We ran r2SCAN on substitutional Sb on the Ga site (Sb_{Ga}) in β-gallium sesquioxide (on the Ga site with 6 O neighbours at a mean 2.00 Å, net spin 0 μB at charge +2 and 1 μB at charge +1) (remark: one charge is never the lowest (negative U); the host also self-traps holes; such values missed their lab check) and found that its FWHM at 0 K of the luminescence from hole capture by a centre of charge +1 is 0.64 eV.

When substitutional Ti on the Hf site adjacent to H at an interstitial site (Ti_{Hf}–H_{i}) in ordered Hf0.5Zr0.5O2 in Pc (polar orthorhombic phase, Hf and Zr in alternate (001) planes, charge -2, spin 1/2, about C1 symmetry) is calculated with DD-PBE0 on HSE06 geometries, the total spin-up minus spin-down population of the H atoms is 0.01 electrons, the total spin-up minus spin-down population of the Hf atoms is 0.00 electrons, the total spin-up minus spin-down population of the O atoms is 0.06 electrons, the total spin-up minus spin-down population of the Ti atoms is 0.91 electrons and the total spin-up minus spin-down population of the Zr atoms is 0.02 electrons.

When substitutional Al on the Zr site adjacent to substitutional C on the O site (Al_{Zr}–C_{O}) in monoclinic zirconium(IV) oxide in P2_1/c (charge +2, spin 1/2, on the O site with 3 Zr at a mean 2.09 Å, about C1 symmetry, nucleus: Zr with 7 O at 2.03 to 2.36 Å, 3.41 Å from the atom with the most spin) is calculated with r²SCAN on HSE06 geometries (remark: the isotropic part lacks core polarization; in a test radical the isotropic part was over 25% off the all-electron value), the ⁹¹Zr dipolar hyperfine term T (A∥ = a_iso + 2T) is -1.02 MHz.

When Zn substituting for Al at the coincidence interface of Al-terminated θ-CuAl2(001) with two sheets of graphene (one solute atom per 1.08 nm², matched at 3:20 surface cells, rotated by 15°, graphene strained by 3.5% and -0.4%) is calculated with rev-vdW-DF2 (remark: not checked against measurements; an idealized interface, with no sites tried inside the graphene), the min E_seg vs. substitutional solute in bulk CuAl2 (E_seg < 0: segregation favored) is -0.21 eV.

We ran HSE06 on r²SCAN geometries on an O atom (bonded to 4 In; 2.80 Å from the defect) at an O vacancy holding one H (charge +1; as H on metal; the missing O was bonded to 2 In and 1 Zn; nearest metals Zn at 1.9 Å, In at 2.2 Å, In at 2.5 Å, Zn at 3.2 Å and In at 3.2 Å) in amorphous indium-zinc oxide (5:1 In:Zn) (remark: such values missed their lab check; a learned potential made the glass) and found that its NQCC C_Q for ¹⁷O is 2.54 MHz.

We ran optB88-vdW//rev-vdW-DF2 on the reaction IrO(EtCp)* → Ir(EtCp)* + O* on Ir(100) (remark: the same calculation in rev-vdW-DF2 missed its lab check; an adsorbate's ring lies on the surface, and has nearly left its metal) and found that its activation energy (Ea) relative to the adsorbed reactant state is 0.57 eV.

We ran harmonic transition-state theory on r²SCAN+rVV10//rev-vdW-DF2 on H atom transfer from adsorbed CH3N(CH3)CH2CH2NCH3 to the Al-terminated NiAl(100) surface, leaving CH3N(CH3)CH2CHNCH3* (remark: the same calculation in rev-vdW-DF2 missed its lab check on barriers) and found that its lg(k_fwd/s⁻¹) at 200 °C is 4.9, its lg(k_fwd/s⁻¹) at 300 °C is 6.4, its lg(k_fwd/s⁻¹) at 400 °C is 7.5 and its log10(k_rev/s⁻¹) at 300 °C, per site at unit coverages is -1.2.

When the aqueous conversion of [Zr(C2H3O3)(OH)(H2O)5]²⁺ (dodecahedral, singlet, ligand bound by 1 alcohol OH and 1 carboxyl O, protonated at coordinated alcohol O) to [Zr(C2H2O3)(H2O)6]²⁺ (dodecahedral, singlet, ligand bound by 1 alcohol O and 1 carboxyl O) (balanced by liquid water; ligand, in any protonation state: glycolate) is calculated with ωB97M-V/SMD//B3LYP-D4 with no outer waters (remark: not checked against measurements), the standard free energy change ΔG° at 25 °C is -5.7 kJ/mol.

When Ta on Ti's site in amorphous Ti38B25N37 (mean over sites) is calculated with r2SCAN (remark: not checked against measurements; a learned potential made the glass), the formation energy of the substitutional atom, bulk Ta and Ti references is 1.20 eV.

We ran r2SCAN on wurtzite-type GaN with calcium substituted on 8.33% and silicon on 8.33% of the cation sites ((0001) film at 0% biaxial strain, one quasi-random Ga40Ca4Si4N48 cell, lowest unconstrained path found for polarization reversal in 48 formula units) (remark: not checked against measurements) and found that its polarization reversal barrier is 94.8 meV per formula unit.

We ran ωB97M-V/C-PCM//B3LYP-D4 on aqueous Cd-S scission with H3PO4 as the etching species (Cd(OH)(H2O)2-SH cluster for CdS) (3 further explicit waters, etchant at 1 mol/L, direct path with no adduct) (remark: this method missed its lab check; the change with temperature is unreliable; the metal has fewer neighbors than in many solids, so may react far more easily than its film; the metal may hold too few waters; ωB97M-V's barriers on metals are below measured ones) and found that its common logarithm of the transition-state theory (TST) rate per bond per second in 1 molar etchant at 80 °C is 4.5 and its common logarithm of the transition-state theory (TST) rate per bond per second in 1 molar etchant at 160 °C is 6.3.

We ran r²SCAN+rVV10 on the reaction O-H* + AlCl3 → O-AlCl2* + HCl (first ligand exchange) on hydroxylated monoclinic HfO2 (-111) with terminal OH, bridging OH and H2O densities of 2.3, 2.3 and 2.3 nm⁻² respectively (1.31 nm² cell) (remark: includes a rearrangement of the surface; other bonds change too) and found that its ZPE correction to the pre-reaction adsorption energy is 0.06 eV.